DFT results

compound & space group & theory & net magnetic moment [μB per atom] \\
\hline
Ag6Mo10O33 & P-1 & DFT (r2SCAN) & 0.00 \\